Computed values

Within M05, LiN3 [C2/m] is found to have a theoretical widest band gap in the vicinity of the Fermi level of 6.116 eV and a theoretical HOMO-LUMO gap of 6.116 eV.
C15 Co2Zr was studied in r2SCAN+rVV10, where its density of states N(E) averaged over approximately EF ± 0.4 eV equals 1.182 states/eV per atom.
Ru substituting for Al in 2H-CuAlO2 [P63/mmc] (12.5% Ru) was studied in r2SCAN, where its theoretical widest band gap in the vicinity of the Fermi level equals 1.050 eV and its theoretical HOMO-LUMO gap equals 0.510 eV.
Within LDA, a neutral phosphorus vacancy (V_P) in AlBNP [R3m] (64-atom simulation cell, with respect to the elemental phases) (remark: doubtful: it includes the strain energy of another functional's geometry) is found to have an E_form of 4.7 eV.
In substituting for Zn in Ba3Zn2P4 [C2/m] (1 in 8) was studied in PBEsol (remark: doubtful), where its cell spin magnetic moment equals 0.362 μ_B and its largest on-site spin moment equals 0.016 μ_B.
ordered YAs0.5Sb0.5 [R-3m] was studied in r2SCAN, where its density of states N(E) averaged over approximately EF ± 0.4 eV equals 0.121 states/eV per atom.
Within PBEsol, the (010) surface of Cs2TiF4Cl2 [C2/m] (10.3 Å film) is found to have an ionization energy of 7.1 eV.
Within r2SCAN, Zr5Ti4Ir4 [I4/m] is found to have a volume of 19 Å3/atom.
BeSeTe3Zn3 [Cm] was studied in PBEsol (remark: doubtful), where its one-third of the trace of the high-frequency dielectric tensor equals 8.195 and its n∞ (orientational average) equals 2.863.
Within r2SCAN, the (110) surface of Ag2RhSr4 [C2/m] (8.8 Å thin film) is found to have a density of states N(E) averaged over approximately EF ± 0.2 eV of 0.647 states/eV per atom.
A neutral Si-on-Ge antisite (site 3 of 5) in Sn4SiGe5 [Cm] (30-atom cell) was studied in r2SCAN, where its average displacement of first-nearest-neighbor atoms away from the defect site equals -0.037 Å and its largest displacement of a host atom equals 0.040 Å.
Ge5Sn [C222_1] was studied in PBEsol+D3(BJ), where its density of states N(E) averaged over approximately EF ± 0.4 eV equals 0.063 states/eV per atom.
Within AM05, a neutral Mg-on-Sc antisite (site 1 of 2) in MgSc2GeO6 [R3] (40-atom cell) is found to have a cell spin magnetic moment of 0.995 μ_B and a largest on-site spin moment of 0.101 μ_B.
Within EAM (force field), AgAl2Cu4Ni [R3m] (remark: without LO-TO splitting) is found to have a highest optical phonon frequency at Γ of 273 cm-1.
The (100) surface of Ti3AuAl2 [Cmmm] (5.8 Å film) was studied in r2SCAN, where its surface energy per unit area equals 1.8 J/m².
Within PET-OMAD-S (machine-learned potential), the (001) surface of Ba2Se3 [P-1] (19.5 Å thin film) is found to have a surface energy per unit area of 0.3 J/m².